Q: What does r2SCAN give for Cu self-diffusion along the Σ9 (111)/(-1-15)[1-10] asymmetric tilt grain boundary in fcc Cu (remark: this method missed its lab check)?
A: The formation energy of the Cu vacancy is 0.75 eV and the formation energy of the Cu self-interstitial is 1.17 eV.

Q: What does RPBE give for Cu self-diffusion along the coincidence interface of Cu(111) with W(110) (10:8 interface supercell, azimuthal rotation 5.3°, misfit strain of -0.3% and -2.3% taken up by W) (remark: the same calculation in r2SCAN missed its lab check; an idealized interface)?
A: The formation energy of the Cu vacancy is 0.92 eV and the formation energy of the Cu self-interstitial is 2.14 eV.

Task: estimate the RPBE+D4 result for Cu self-diffusion along the coincidence interface of Cu(111) with two sheets of graphene (supercell with 12:13 surface unit cells, rotation angle 16.1°, in-plane strains in graphene of -1.5% and -1.5%) (remark: the same calculation in r2SCAN missed its lab check; an idealized interface).
Answer: formation energy of the Cu vacancy 1.16 eV

Q: What does PBEsol give for Cu self-diffusion along the coincidence interface of Cu(111) with Si-terminated 3C-SiC(111) (matched at 13:9 surface cells, rotated by 13.9°, SiC strained by -1.4% and -1.4%) (remark: the same calculation in r2SCAN missed its lab check; an idealized interface)?
A: The formation energy of the Cu vacancy is 1.10 eV and the formation energy of the Cu self-interstitial is 2.27 eV.